Simulation summary

LAK predicts that Ru<sub>2</sub>PtNi in No. 65 (+1.6% biaxial strain in the (100) plane) has an average DOS within approximately ±0.2 eV of the Fermi level of 1.497 states/eV per atom, an average v<sub>F</sub> of 3.538 10⁵ m/s, a strain energy per atom of 7.747 meV atom⁻¹ and an average in-plane normal stress (+ tensile, − compressive) of 5.653 GPa.